Within HSE06, a Ti-for-Hf substitution (Ti<sub>Hf</sub>) in hafnium oxide (HfO<sub>2</sub>) in Pca2<sub>1</sub>, #29 (charge +1, spin 1/2, about C1 symmetry, nucleus: Hf with 7 O at 2.02 to 2.22 Å, 3.16 Å from the atom with the most spin) (remark: a lower, rearranged state exists; the electron may be partly the host's own) is found to have a Voronoi spin population of the atom of -0.005 electrons and a d-orbital spin population in the atom's PAW sphere of -0.004 electrons.